Co2RhAl3 in P4/mmm
functional: DFT (r2SCAN)
Weiss constant θ: 46 K

Ba2YCr3O8 in P4/mmm
functional: DFT (r2SCAN)
Weiss constant θ: -77 K

ZrTi2Al2 in P4/mbm
functional: DFT (r2SCAN)
remark: The state that began with all its spins parallel has moments of quite other sizes, and lies 37 meV per spin above this order in r2SCAN, which is far less than in the model. So its spins don't follow the model, and none of these values can be relied on
Weiss constant θ: -78 K

CuAl2-type Zr2Fe
functional: DFT (r2SCAN)
Weiss constant θ: 302 K

Eu2PI in R-3m
functional: r²SCAN+U
Weiss constant θ: -15 K

EuGdAuTe3 in P21/m
functional: r²SCAN+U
Weiss constant θ: -19 K

V4InAl in P4/mmm
functional: DFT (r2SCAN)
remark: The state that began with all its spins parallel has lost its moments, and lies 11 meV per spin above this order in r2SCAN, which is far less than parallel spins do in the model. So its spins don't follow the model, and none of these values can be relied on
Weiss constant θ: -130 K

Zr3Co2PtAl3 in P-62m
functional: DFT (r2SCAN)
Weiss constant θ: 67 K
magnon energy bandwidth: 535 meV
speed of the fastest magnons: 140 km s⁻¹
lowest magnon propagation speed: 99 km s⁻¹